r2SCAN run on In8SbPAs6 in Cm, monoclinic finished: excess enthalpy over a mechanical mixture of Cm In4PAs3 and Cm In4SbAs3 = 5.201 meV per atom